{"compound": "glassy InGaZnO4", "system": "In atom (bonded to 5 O at 2.02 to 2.35 Å), sample 2, generated by quenching, no defect introduced", "method": "r2SCAN", "remark": "such values missed their lab check, which had only other elements; a learned potential made the glass; the sign means little, as η is near 1", "¹¹⁵In C_Q [MHz]": -307, "ηQ": 0.91}
{"compound": "HCO adsorbed on Br-precovered Mo(110) with 5.3 Br atoms per nm²", "system": "1.12 nm² of surface per periodic cell", "method": "rev-vdW-DF2", "remark": "this method missed its lab check on clean surfaces; the layer rearranges into a higher form than its reference, and a lower one may exist", "energy of formation from CH4(g), H2O(g) and H2(g) [eV]": 0.60, "E_ads − E_ads(clean surface), positive if weaker [eV]": 0.41}
{"compound": "low-cristobalite SiO2(101) (single-silanol coverage: 4.9 nm⁻²)", "system": "band of the Si-O stretch of OH bonded to Si (mixed with the bend of OH bonded to Si; one mode per cell) at the reacting site after the step O-HfCl3* + H2O → O-HfCl2(OH)* + HCl (earlier: HfCl4 binds at O-H and loses Cl as HCl), cell covering 1.6 square nanometres", "method": "PBEsol", "remark": "such values missed their lab check in r2SCAN+rVV10; the product may have lower forms", "harmonic frequency ω [cm-1]": 937}
{"compound": "Ti(N(CH3)2)2Cl2* + AlH2* → Ti(N(CH3)2)2Cl* + AlH2Cl* on the Al-terminated γ-TiAl(110) surface", "method": "r2SCAN+rVV10//rev-vdW-DF2", "remark": "this method puts whole depositions too far uphill; a bond is so stretched that an adsorbate may be little more than its pieces; the slab's lower magnetic state isn't used", "reaction energy relative to isolated adsorbed species, without coadsorbate interactions [eV]": -0.25}
{"compound": "electron-impact production of S⁺ from gaseous IrS with neutral Ir and 2 free electrons in the final state", "method": "B2GP-PLYP-D3(BJ)//ωB97X-D3(BJ)", "remark": "not checked against measurements; includes a large, rough spin-orbit shift", "thermodynamic threshold energy at 0 K [eV]": 14.60}
{"compound": "Ni in place of one Ir atom 0.6 Å below the Si-terminated IrSi(011) surface", "system": "axes b < a < c", "method": "rev-vdW-DF2", "height of the nickel atom over the uppermost atoms of the pristine surface [Å]": -0.70, "Δr(Ni) relative to the lattice site [Å]": 0.12, "minimum Ni–Si interatomic distance [Å]": 2.31, "minimum Ni–Ir interatomic distance [Å]": 2.71, "Ni Bader charge [e]": -0.26, "largest atomic displacement in the host lattice [Å]": 0.11}
{"compound": "a single Si adatom on bare AlN(10-10)", "method": "transition-state theory on PBEsol with r2SCAN+rVV10's prefactor", "remark": "the same calculation in r2SCAN+rVV10 missed its lab check on barriers", "single-path hopping rate in the second most favorable direction at 25 °C [s⁻¹]": 1.5e-21, "single-path hopping rate in the second most favorable direction at 100 °C [s⁻¹]": 9.8e-15, "single-path hopping rate in the second most favorable direction at 250 °C [s⁻¹]": 5.9e-07, "single-path hopping rate in the second most favorable direction at 400 °C [s⁻¹]": 0.012}
{"compound": "Pd3Ga7", "space_group": "Im-3m", "system": "r2SCAN structure", "method": "HSE06", "average Fermi velocity [×10⁵ m/s]": 11.0}
{"compound": "polar orthorhombic (Pca21) Hf0.5Zr0.5O2 with La on 3.12% of the cation sites, Y on 3.12% of the cation sites and compensating vacancies on 1.56% of the O sites", "system": "stress-free, one quasi-random Hf15Zr15LaYO63 cell, single domain, axis 1 the long one and 3 along the polarization as counted from fluorite", "method": "LDA", "remark": "not checked against measurements", "piezoelectric coefficient e33 [C m⁻²]": -1.68, "piezoelectric coefficient e31 [C m⁻²]": -1.05, "piezoelectric coefficient e32 [C m⁻²]": -1.63, "piezoelectric coefficient e15 [C m⁻²]": -0.13, "piezoelectric coefficient e24 [C m⁻²]": 0.70}
{"compound": "bare cubic TaN(100), distorted", "system": "C atom (bonded to O and Mo, and to 2 Ta of the surface; one of 2 alike) of intact adsorbed Mo(CO)6, coverage 0.65 per nm²", "method": "r2SCAN+rVV10", "remark": "the thin slab distorts; the surface is metastable, as it has a lower form", "C–O bond length [Å]": 1.28, "C–Mo bond length [Å]": 2.29, "shortest C–Ta bond length to the surface [Å]": 2.03, "longest C–Ta(surf) bond length [Å]": 2.47, "Δz above the uppermost heavy atom of the adsorbate-free surface [Å]": 1.3}
{"compound": "SiMe2Cl2 adsorbed on bare Ir(111)", "system": "coverage 0.98 per nm², reacted: split into SiC2H6Cl (on Ir) and Cl (on Ir), 1 Si-Cl bond opened", "method": "rev-vdW-DF2", "remark": "the same calculation in r2SCAN+rVV10 missed its lab check; other products may be lower", "reactive adsorption energy from the gas (negative if exothermic) [eV]": -1.59}
{"compound": "AlSb", "space_group": "F-43m", "system": "B on Al's site, neutral, 1e20 defects/cm³, 300 K, relaxation-time approximation", "method": "r2SCAN + T-matrix and Boltzmann transport", "remark": "this method missed its lab check", "phonon frequency at 50% cumulative lattice thermal conductivity [THz]": 1.3, "phonon mean free path at 50% cumulative thermal conductivity [nm]": 440}
{"compound": "interstitial O in amorphous In-Ga-Zn-O with an In:Ga:Zn atomic ratio of 1:4:1", "system": "where the defect of charge 0 is a peroxide species, first O coordinated to Ga at 1.92 and 1.95 Å, second to Zn at 2.07 Å and In at 2.25 Å", "method": "r2SCAN", "remark": "a learned potential made the glass; not checked against measurements, and a related check on crystals missed; a single hole may be bound too weakly; one site in one model", "U_eff [eV]": -0.04}
{"compound": "gas-phase electron-impact dissociative ionization e + AlH2(SH) → AlH2⁺ + SH + 2e", "method": "CCSD(T)//ωB97X-D3(BJ)", "remark": "not checked against measurements", "thermodynamic threshold energy at 0 K [eV]": 11.22}
{"compound": "CoSi2", "system": "open step along [11-2] on the (111) surface, fluorite structure, unreconstructed, terrace ending in a whole Si-Co-Si layer, one layer high, from the vicinal (132) surface with terraces 7.5 Å wide, lowest-energy edge termination in PBEsol at midway chemical potentials, whose least coordinated atom is Si with 5 neighbours, with 1 more Si atom per period than the crystal and its terraces would have, for the Si atom with 5 neighbours within 2.76 Å", "method": "PBEsol", "displacement Δz from the ideal bulk site along the outward normal of the vicinal surface [Å]": -0.21, "average change from bulk in the lengths of bonds to neighboring atoms [%]": -3.6}
{"compound": "intermetallic Os3Sn7", "space_group": "Im-3m", "system": "r2SCAN-relaxed structure", "method": "r2SCAN + spin-orbit coupling + Boltzmann transport with a constant mean free path", "remark": "the same calculation in r2SCAN missed its lab check", "single-band carrier concentration at 295 K from the absolute value of the mean RH [×10²² cm⁻³]": 0.279, "carrier Hall mobility normalised to a mean free path of 1 nm at 295 K [cm²/Vs]": 6.08}
{"compound": "clean (111) surface of copper", "system": "surface Cu atom (bonded to 9 Cu, and to Al of the adsorbate; level with the adsorbate-free surface's top heavy atom; one of 2 alike) beside intact adsorbed AlHMe2, 1.14 nm⁻² coverage", "method": "RPBE ΔSCF on r2SCAN+rVV10 geometries", "remark": "its lab check passed, but had no case like this", "EB(Cu 2p3/2) (EF = 0, calibrated to one experimental line) [eV]": 932.71, "Cu 2p3/2 CLS relative to the substrate component [eV]": -0.10}
{"compound": "the gas-phase dissociation HfCpBr⁺ → HfBr + Cp⁺", "method": "ωB97M-V//ωB97X-D3(BJ)", "remark": "not checked against measurements", "dissociation energy (T = 0 K) [eV]": 6.47}
{"compound": "an isolated pair of neutral N and Mg atoms", "system": "lowest electronic state found, classical scattering by the repulsive part of the potential, by centre-of-mass energy", "method": "scalar-relativistic r2SCAN", "remark": "not checked against measurements", "MTCS at 100 eV [Å²]": 1.75, "MTCS at 300 eV [Å²]": 0.878, "MTCS at 1000 eV [Å²]": 0.373, "MTCS at 3000 eV [Å²]": 0.135}
{"compound": "magnesium iridium arsenide Mg4Ir7As6", "space_group": "Im-3m", "system": "r2SCAN-relaxed structure", "method": "r2SCAN + Boltzmann transport with a constant mean free path", "remark": "this method missed its lab check", "single-band carrier concentration at 295 K from the absolute value of the mean RH [×10²² cm⁻³]": 1.15, "carrier Hall mobility normalised to a mean free path of 1 nm at 295 K [cm²/Vs]": 2.08}
{"compound": "Ag0.917In0.083 (fcc, random solid solution)", "method": "r2SCAN", "a-axis length [Å]": 4.133, "mean nearest-neighbour Ag-Ag distance [Å]": 2.918, "mean first-neighbor Ag-In distance [Å]": 2.942, "mean nearest-neighbour In-In distance [Å]": 3.019}
{"compound": "interstitial O in amorphous In-Ga oxide (In:Ga = 1:1)", "system": "at a site where it rests at charge 0 as a peroxide ion, with O bonded to In at 2.24 Å, In at 2.39 Å, In at 2.63 Å, and O bonded to In at 2.13 Å, In at 2.17 Å, Ga at 2.34 Å, Fermi level at the conduction band minimum, against ½O2", "method": "r2SCAN", "remark": "a learned potential made the glass; not checked against measurements, and a related check on crystals missed; one site in one model", "defect formation energy E^f[X^q] for q = 0 [eV]": 0.93, "defect formation energy E^f[X^q] for q = -2 [eV]": -1.11}
{"compound": "GaN (gallium mononitride)", "system": "W_i, spin state with total moment 1 μB for defect charge +3 and 2 μB for defect charge +2, metastable form of the defect at charge +2", "method": "DD-r2SCAN", "remark": "such barriers missed their lab check, and real ones can be far lower", "Marcus barrier for electron capture in charge state +3 [eV]": 0.20, "Eb (Marcus), hole capture, q = +2 [eV]": 0.86}
{"compound": "gaseous Co(iPr-amd)", "system": "name: (N,N'-diisopropylacetamidinato)cobalt", "method": "ωB97X-D3(BJ)", "vibrational zero-point energy [eV]": 6.671}
{"compound": "bcc-W(110)/TiN/bcc-W(110) with a roughly 10 Å melt-quenched TiN layer", "system": "most stable of 3 small samples, stacking sequence given bottom to top, close-packed rows aligned", "method": "PBEsol + Landauer transport", "remark": "the same calculation in r2SCAN missed its lab check on sharp joins of pure metals; a learned potential made the glass; the film is partly ordered", "resistance-area product [fΩ m²]": 3.84, "electron reflection coefficient R (mean) [%]": 77.3, "G/A (Landauer) [×10¹⁵ S/m²]": 0.2016}
{"compound": "zinc-blende GaP", "space_group": "F-43m", "system": "vacancy of Ga next to a vacancy of P, charge -3, spin 1/2, about Cs symmetry, nucleus: P with 4 Ga at 2.35 to 2.41 Å, 2.41 Å from the atom with the most spin", "method": "PBEsol on HSE06 geometries", "remark": "the isotropic part lacks core polarization; in a test radical the isotropic part was over 25% off the all-electron value", "isotropic ³¹P hyperfine coupling constant [MHz]": 141, "anisotropic part of the ³¹P hyperfine tensor, (A∥ − a_iso)/2 [MHz]": 13.2}
{"compound": "β-gallium sesquioxide", "space_group": "C2/m", "system": "H_i, BTE-RTA, T = 300 K, q = +1, n_def = 1e20 cm⁻³, carrier-phonon scattering not included", "method": "r2SCAN + T-matrix and Boltzmann transport", "remark": "this method missed its lab check on dopants that give free carriers; the defect's scattering is probably a little low", "phonon frequency at 50% cumulative lattice thermal conductivity [THz]": 2.2, "phonon mean free path at 50% cumulative thermal conductivity [nm]": 86}
{"compound": "an adlayer of SiH on Pt(111)", "system": "1.29 nm² cell", "method": "RPBE//rev-vdW-DF2", "average formation energy per adsorbate at a coverage of 0.8 nm⁻², relative to gas-phase SiH4 and H2 [eV]": -1.80, "average formation energy per adsorbate at a coverage of 2.3 nm⁻², relative to gas-phase SiH4 and H2 [eV]": -1.73, "average formation energy per adsorbate at a coverage of 4.7 nm⁻², relative to gas-phase SiH4 and H2 [eV]": -1.73, "average formation energy per adsorbate at a coverage of 5.4 nm⁻², relative to gas-phase SiH4 and H2 [eV]": -1.65}
{"compound": "breaking of the Si-O bond in a cluster model of SiO2, SiF3-OSi(OH)3, on reaction with OH⁻ in the aqueous phase", "system": "3 additional explicit water molecules, 1 M etchant, associative mechanism", "method": "ωB97M-V/SMD//B3LYP-D4", "remark": "this method missed its lab check; the change with temperature is unreliable", "largest free energy barrier at 80 °C measured from the reactants or any preceding minimum [kJ mol⁻¹]": 72.5, "per-bond log10 TST rate (rate in s⁻¹) for 1 M etchant at T = 80 °C": 2.1}
{"compound": "gas-phase negative ion formation via e⁻ + CrBr4 → CrBr3⁻ + Br", "method": "PBE0-D3(BJ)//ωB97X-D3(BJ)", "remark": "not checked against measurements", "thermodynamic threshold energy at 0 K [eV]": -1.90}
{"compound": "the gas-phase reaction VCl3(NHtBu) → VCl3 + NHtBu", "method": "r2SCAN-D4//PBE0-D3(BJ)", "remark": "not checked against measurements", "ΔH_diss(298 K) of the bond [kJ mol⁻¹]": 301.5}
{"compound": "polar orthorhombic (space group No. 29) HfO2 with Si on 6.25% of cation sites, the dopants arranged to fill adjacent cation planes normal to c in turn", "system": "relaxed lattice, Hf30Si2O64 simulation cell", "method": "HSE06", "remark": "not checked against measurements", "average high-frequency dielectric constant ε∞": 4.31}